Computed values

We ran harmonic transition-state theory on r2SCAN+rVV10//rev-vdW-DF2 on the SiI2CH2CHCH2* fragmentation step giving CH2CHCH2* + SiI2* on a CoSi(100) slab with an Co/Si mixed termination (remark: the same calculation in rev-vdW-DF2 missed its lab check on barriers; a pose with a barely broken bond is lower; close to its periodic image, so may depend on the cell's size; the slab's lower magnetic state isn't used) and found that its log10 of the forward rate constant in s⁻¹ (200 °C) is 4.9, its log10 of the forward rate constant in s⁻¹ (300 °C) is 6.3 and its log10 of the forward rate constant in s⁻¹ (400 °C) is 7.3.
When the restructured bare (010) surface of β-Ga2O3 following adsorption of 5.1 molecules of HBr per square nanometer (1.37 nm² cell) is calculated with r2SCAN+rVV10 (remark: a rebuilt layer, which a real surface needn't reach), the shift of the vacuum level from the unmodified surface (against the potential deep in the slab) is -0.46 eV.
When bis(ethylcyclopentadienyl)ruthenium adsorbed on a full inhibitor layer of butylphosphonic acid (bound by BuPO3H2 + OH* → PC4H10O3* + H2O; 5.6 per nm²), less one molecule per cell, on Cu2O(100) with 5.6×10¹⁴ cm⁻² bridging OH (copper native oxide model) (1.43 nm² cell, gas at 10 Pa) is calculated with transition-state theory on r2SCAN+rVV10 (remark: not checked against measurements; the reference layer relaxed to a lower form; with estimated vibrations), the log10 of the equilibrium fractional coverage by the intact molecule, ignoring reactions (250 °C) is -8.1.
We ran r2SCAN+rVV10 on the W/o-Hf0.5Zr0.5O2/W stack in short circuit ((001)-oriented Pca2_1 film, (110)-oriented metal) (8 cation planes thick, ordered alloy, bcc W strained to fit the film, abrupt single-domain model, polarization counted from cubic fluorite, with 1/2 F added for each outermost cation at its top interface, polarized toward the top interface, at the interface that the polarization points toward) (remark: not checked against measurements; the film reconstructed here) and found that its greatest height of the film's O beyond its outermost cations is 1.46 Å.
We ran DFT (r2SCAN) on carbon (Fd-3m, No. 227) (in tension along [211], other stresses relaxed) and found that its distance between the C-C neighbours that the load stretches most (at 0% tensile strain) is 1.541 Å, its distance between the C-C neighbours that the load stretches most (at 1% tensile strain) is 1.554 Å, its distance between the C-C neighbours that the load stretches most (at 2.5% tensile strain) is 1.574 Å, its distance between the C-C neighbours that the load stretches most (at 5% tensile strain) is 1.611 Å, its distance between the C-C neighbours that the load stretches most (at 7.5% tensile strain) is 1.653 Å and its distance between the C-C neighbours that the load stretches most (at 10% tensile strain) is 1.702 Å.
When the transition state of the gas-phase abstraction Ir(acac)(cod) + OH → Ir(cyclo[CH2CH2CHCHCH2CHCHCH])(acac) + H2O (doublet path; acac: acetylacetonate, cod: 1,5-cyclooctadiene) is calculated with ωB97X-D3(BJ), the C-H distance (breaking bond) is 1.18 Å, the C-H Mayer bond order (breaking bond) is 0.74, the O-H distance (forming bond) is 1.42 Å and the O-H Mayer bond order (forming bond) is 0.29.
When a Ga atom (bonded to 4 O; 3.68 Å from the defect) at an O vacancy holding two H (charge 0; as two H on metals; the missing O was bonded to 2 Ga and 1 Zn; nearest metals Ga at 1.8 Å, Zn at 1.9 Å, Ga at 2.2 Å, Zn at 3.2 Å and Ga at 3.2 Å) in amorphous ternary oxide containing gallium and zinc in a mole ratio of 1 to 1 is calculated with DFT (r2SCAN) (remark: not checked against measurements; a learned potential made the glass; with the core hole its sign may differ), the initial-state Ga 1s binding-energy shift (relative to its element's mean in the defect-free film) is 0.01 eV and the initial-state Ga 1s binding-energy shift (relative to the same atom without the defect) is -0.09 eV.
We ran r2SCAN+rVV10 on Al0.75Sc0.25N:Be (layered hexagonal, planarity enforced, Be = 12.5% of cations, compensating V_N = 4.17% of N sites) (stress-free, one quasi-random Al30Sc12Be6N46 cell) and found that its mean Bader charge of Al is 2.51 e, its mean Bader charge of Be is 1.73 e, its mean Bader charge of Sc is 1.87 e and its mean Bader charge of N is -2.35 e.
We ran ωB97M-V//r2SCAN+rVV10 on the reaction O-H* + SiH3Cl → O-SiH2Cl* + H2 on amorphous Al2O3 surface with an OH density of 7.2 nm⁻² (1.11 nm² cell) (remark: r2SCAN+rVV10 missed its lab check on barriers; a higher saddle may lie on the way; includes a surface proton's move; one patch of a glass that a learned potential made; other bonds change too; the slab has a lower form) and found that its activation barrier (from the adsorbed state) is 1.33 eV.
When an O atom (bonded to 2 In and 2 Zn; 3.67 Å from the defect) at interstitial H (charge -1; as a hydroxyl; nearest metals Zn at 2.1 Å, In at 2.4 Å, Zn at 2.5 Å, Zn at 2.6 Å and Zn at 2.9 Å) in amorphous In-Ga-Zn-O (In:Ga:Zn = 5:1:6) is calculated with DFT (r2SCAN) (remark: not checked against measurements; a learned potential made the glass; the structure isn't a minimum in HSE06; it may ionize in a larger cell; metals trap two of the electrons, and in HSE06 such forms are almost never as stable as charge +1; includes a lasting rearrangement of the glass; without the cell's charged background, about 0.2 eV higher per unit of positive charge; with the core hole its sign may differ), the initial-state O 1s binding-energy shift (relative to its element's mean in the defect-free film) is 0.11 eV and the initial-state O 1s binding-energy shift (relative to the same atom without the defect) is 0.06 eV.
When an O atom (neighbours Zn at 1.88 Å (which has 4 O), Zn at 2.14 Å (4 O), In at 2.16 Å (6 O), In at 2.23 Å (5 O); 2.4 Å from the defect) at interstitial H (charge -1; as H on metal; nearest metals Zn at 1.8 Å, In at 1.9 Å, In at 2.8 Å, Zn at 3.1 Å and Ga at 3.3 Å) in amorphous In-Ga-Zn-O (In:Ga:Zn = 3:1:2) is calculated with HSE06 on r2SCAN geometries (remark: such values missed their lab check; a learned potential made the glass; usually not the lowest form at this charge), the quadrupole coupling C_Q of ¹⁷O is 2.70 MHz and the field-gradient asymmetry η is 0.45.
When an interstitial Rh atom in organosilicate glass (SiCOH) with a single methyl group per Si (charge +1, Fermi level at mid-gap, mean over cells' lowest sites) is calculated with PBEsol on r2SCAN geometries (remark: not checked against measurements; the glass is a bond-switching model; this method may prefer other sites), the solution energy (against bulk Rh) is 4.67 eV and the solution energy (against a free Rh atom) is -2.00 eV.